Simulation summary

r²SCAN+rVV10 run on polar orthorhombic (Pca21) ZrO2 with Ca on 6.25% of the cation sites and compensating vacancies on 3.12% of the O sites, (111) film, in-plane biaxial strain 0%, a single quasi-random Zr30Ca2O62 configuration (remark: the polar phase is strongly distorted) finished: average Bader charge of Ca = 1.60 e, average Bader charge of Zr = 2.69 e, average Bader charge of O = -1.35 e
r²SCAN+rVV10 run on Hf0.5Zr0.5O2 with the monoclinic P21/c structure and dual cation substitution by Ca (3.12%) and W (3.12%), 0 GPa, Hf15Zr15CaWO64 quasirandom supercell, single configuration finished: average Bader charge of Ca = 1.57 e, average Bader charge of Hf = 2.72 e, average Bader charge of Zr = 2.68 e, average Bader charge of W = 3.14 e, average Bader charge of O = -1.34 e